amorphous In-Ga oxide (In:Ga = 3:1), O atom (bonded to 4 In; 3.66 Å from the defect) at an O vacancy holding two H (charge +2; as one H on metal and a hydroxyl; the missing O was bonded to 4 In; nearest metals In at 2.2 Å, In at 2.2 Å, In at 2.2 Å, In at 2.7 Å and In at 3.8 Å) | LAK on r2SCAN geometries (remark: such values missed their lab check; a learned potential made the glass; the sign means little, as η is near 1) | ¹⁷O QCC (C_Q): 1.55 MHz